DFT results

| Crystal | Space group | System | Functional | Remark | Result |
|---|---|---|---|---|---|
| ScZr12Al3 | P4/mmm, No. 123 | - | mBEEF | - | density of states N(E) averaged over approximately EF ± 0.4 eV 1.013 states/eV per atom |
| ZrVPt6 | P4/mmm, No. 123 | neutral vanadium vacancy defect (Va_V), 32-atom cell | r2SCAN+D3(BJ) | - | density of states N(E) averaged over approximately EF ± 0.4 eV 0.651 states/eV per atom; spin polarisation of the electronic states near the Fermi level 32.31 %; total magnetization of the cell 3.308 μB; maximum site-projected spin moment 1.632 μB |
| Y6PAs5 | C2/m, No. 12 | Zr on the Y site (Zr_Y) (site 1 of 2), 1 in 18 | HISS | doubtful | density of states N(E) averaged over approximately EF ± 0.4 eV 0.098 states/eV per atom |
| WC-type molybdenum mononitride | P-6m2, No. 187 | Sb on the Mo site (Sb_Mo), 25% Sb | LDA | - | density of states N(E) averaged over approximately EF ± 0.4 eV 0.448 states/eV per atom |